The point defect Zn_Cu (site 2 of 2) in BiCuO2 in P-1 (1-in-6 replacement) was studied in DFT (r2SCAN), where its lattice parameter along the a axis equals 3.620 angstrom, its cell length b equals 5.998 angstrom, its lattice parameter c equals 6.764 angstrom, its average distance from the dopant site to its 2 nearest neighbors equals 1.773 angstrom and its volume change per atom equals 0.511 %.
Within DFT (r2SCAN), the point defect Cd_As in enargite (Cu3AsS4) (1-in-4 replacement) is found to have a lattice parameter along the a axis of 7.405 angstrom, a cell length b of 6.426 angstrom, a lattice parameter c of 6.180 angstrom, an average distance from the dopant site to its 4 nearest neighbors of 2.483 angstrom and a volume change per atom of 1.565 %.
The point defect Ge_Sn in Sn2Ir in Fm-3m (12.5% Ge doping) was studied in DFT (r2SCAN), where its lattice parameter along the a axis equals 6.318 angstrom, its average distance from the dopant site to its 4 nearest neighbors equals 2.654 angstrom and its volume change per atom equals -2.365 %.
The point defect As_Se (site 4 of 4) in Ga5In3Te4Se4 in Pm (1-in-8 replacement) was studied in r2SCAN+D3(BJ), where its lattice parameter along the a axis equals 7.003 angstrom, its cell length b equals 4.028 angstrom, its lattice parameter c equals 16.64 angstrom, its average distance from the dopant site to its 3 nearest neighbors equals 2.504 angstrom and its volume change per atom equals -0.913 %.
WNi9Sn2 in P4/mmm was studied in DFT (r2SCAN), where its lattice parameter along the a axis equals 3.659 angstrom and its lattice parameter c equals 10.98 angstrom.
Al3GaSc2N6 in P3m1 was studied in DFT (r2SCAN), where its lattice parameter along the a axis equals 3.000 angstrom and its lattice parameter c equals 14.60 angstrom.
V substituting for Hf (site 2 of 3) in Hf3ZrS5Se3 in P3m1 (1 in 9) was studied in r2SCAN+D3(BJ), where its lattice parameter along the a axis equals 3.657 angstrom, its lattice parameter c equals 23.86 angstrom, its average distance from the dopant site to its 6 nearest neighbors equals 2.451 angstrom and its volume change per atom equals -1.849 %.
Within DFT-PBEsol, Cr2YSrO8 in I-4m2 is found to have a lattice parameter along the a axis of 7.282 angstrom and a lattice parameter c of 6.265 angstrom.
AlGa2BiN4 in Ama2 was studied in hybrid DFT (HSE06), where its lattice parameter along the a axis equals 6.715 angstrom, its cell length b equals 6.697 angstrom, its lattice parameter c equals 9.257 angstrom, its ρ equals 6.884 g/cm3, its mean NN distance equals 1.987 angstrom and its average nearest-neighbor distance around Bi (CN = 4) equals 2.314 angstrom.
Within DFT (r2SCAN), the point defect W_Ti in lithium niobate-type TiMgO3 (1-in-8 replacement) is found to have a lattice parameter along the a axis of 5.080 angstrom, a lattice parameter c of 13.78 angstrom, an average distance from the dopant site to its 3 nearest neighbors of 1.969 angstrom and a volume change per atom of 0.855 %.
The point defect Cl_S in MoCS in Cmc21 (1-in-12 replacement) was studied in DFT-PBEsol, where its lattice parameter along the a axis equals 3.012 angstrom, its cell length b equals 10.11 angstrom, its lattice parameter c equals 4.574 angstrom, its mean shortest interatomic distance from the doping site equals 2.169 angstrom and its volume change per atom equals 0.747 %.
Within DFT (r2SCAN), Hg3ZnSeTe3 in Pmm2 is found to have a lattice parameter along the a axis of 4.490 angstrom, a cell length b of 8.978 angstrom and a lattice parameter c of 6.390 angstrom.